r²SCAN+rVV10 run on CrSiO₂F₂ (Cmcm, no. 63) finished: formation energy = -2.83 eV per atom
r²SCAN+U run on AlCrV2O6 (R3) finished: formation energy = -2.69 eV per atom
r2SCAN meta-GGA run on Ni₃Li₂O₆ (C2/m, no. 12) finished: formation energy = -1.39 eV per atom
r²SCAN+rVV10 run on CrMn₃RbO₈ (R3m, no. 160) finished: formation energy = -2.17 eV per atom
r2SCAN meta-GGA run on SnMn₃ (Pm3̄m, no. 221) finished: formation energy = -0.06 eV per atom
r2SCAN meta-GGA run on Al₈FeMn₄ (Immm, no. 71) finished: formation energy = -0.24 eV per atom
r2SCAN meta-GGA run on Cd₄Pd₂Tb (I4/mmm, no. 139) finished: formation energy = -0.36 eV per atom
r2SCAN meta-GGA run on FeMnAs (Pnma, no. 62) finished: formation energy = -0.19 eV per atom
r2SCAN meta-GGA run on Hg₄PbF₆ (P4/nmm, no. 129) finished: formation energy = -1.66 eV per atom
r²SCAN+rVV10 run on LiBa2(HF2)F4 (Amm2) finished: formation energy = -3.51 eV per atom
r²SCAN+rVV10 run on Mn₂Sb₃O₁₀ (C2/m, no. 12) finished: formation energy = -1.72 eV per atom
r2SCAN meta-GGA run on PtFeO₄ (P2/c, no. 13) finished: formation energy = -0.98 eV per atom